First-principles data

Compound; System; Method; Remark; C_Q (e²qQ/h) of ¹¹⁵In [MHz]; Quadrupolar asymmetry parameter ηQ
amorphous oxide with a metal composition of In:Ga:Zn = 4:1:1; "In atom (bonded to 5 O; 3.77 Å from the defect) at an O vacancy with one H 2.9 Å away (charge -1; as H on metal; the missing O was bonded to 3 In and 1 Zn; the metals nearest to the vacant site are In at 1.9 Å, In at 2.1 Å, Zn at 2.2 Å, In at 2.2 Å and In at 3.6 Å)"; DFT-r2SCAN; "such values missed their lab check, which had only other elements; a learned potential made the glass; it may ionize in a larger cell; metals trap two of the electrons, and in HSE06 such forms are almost never as stable as charge +1; the sign means little, as η is near 1"; -186; 0.92